Within HSE06, BaSrCdSb2 (Cm) is found to have a density of 5.316 g/cm³, a mean distance to the nearest neighbour of 3.094 Å, a lattice constant a of 18.16 Å, a lattice constant b of 4.841 Å, a lattice constant c of 8.258 Å and a β of the conventional cell of 90.90 °.
BaCo2F6 (No. 162) (uniaxial strain ε = +1.6% along [11-20]) was studied in HSE06, where its largest spin moment on one atom equals 2.742 μB, its energy relative to the unstrained cell equals 0.650 meV/atom and its uniaxial stress, positive in tension equals 0.842 GPa.
Within GGA-PBEsol, Na2ThBr2I4 (No. 12) is found to have a lowest optical phonon at the zone centre (negative if imaginary) of 23.66 cm⁻¹, a mean electronic relative permittivity of 3.406 and a long-wavelength refractive index (mean over directions) of 1.846.
SbScO3 (No. 160) was studied in HISS, where its highest zone-centre vibration of the computed cell equals 767.7 cm⁻¹.
Within r²SCAN, Zn3CdO2S2 (No. 5) (+3% equibiaxial strain in (001), other strain components zero) is found to have an energy relative to the unstrained cell of 18.55 meV/atom and a mean in-plane stress, positive in tension of 5.715 GPa.
YCuOS (No. 166) was studied in GGA-PBEsol, where its volume equals 15.0 Å³ per atom.
Within r²SCAN, W3MoSe2Te6 (No. 156) (uniaxial strain ε = +2.4% along [1-100]) is found to have a calculated smallest direct gap of 0.253 eV.
Within HSE06, CuTaAl6 (No. 123) (lattice parameters set to TiTaAl6 values) is found to have a density of states within about 0.2 eV of the Fermi level of 0.340 states/eV per atom.
Within GGA-PBEsol, wurtzite ZnSe (No. 186) (remark: doubtful) is found to have a mean electronic relative permittivity of 7.242 and a long-wavelength refractive index (mean over directions) of 2.691. When ZnSe (F-43m) is measured, the electronic permittivity is 5.75 (286 K) and the refractive index is 2.42 (infrared).
ZrNiCuSi2 (I-4m2) (+2.4% uniaxial strain along [100], other dimensions held) was studied in r2SCAN+rVV10, where its density of states within about 0.2 eV of the Fermi level equals 0.266 states/eV per atom.
Within PET-OMAD-S (machine-learned potential), Y2AgSi (No. 225) is found to have a shear modulus (Hill average) of 31.54 GPa, a Young's modulus (Hill average) of 83.42 GPa, an elastic constant C11 of 104.8 GPa, an elastic constant C12 of 65.18 GPa, an elastic constant C44 of 43.03 GPa and a Poisson's ratio (Hill average) of 0.323.
AlB2P2As (No. 119) ((100) plane strained biaxially by +1.5%) was studied in r2SCAN+D4, where its energy relative to the unstrained cell equals 6.468 meV/atom and its mean in-plane stress, positive in tension equals 4.590 GPa.
GeSiCSn (No. 156) (at a pressure of 10 GPa) was studied in GGA-PBEsol, where its volume equals 16.9 Å³ per atom.
Within LDA, CdZn3Se3Te (P3m1) is found to have a calculated band gap of 0.20 eV.
Within GGA-PBEsol, BaRh2Ga3 (No. 191) is found to have a bulk modulus of 98 GPa.
Within WC, KScTe2 (R-3m) is found to have a calculated band gap of 0.78 eV.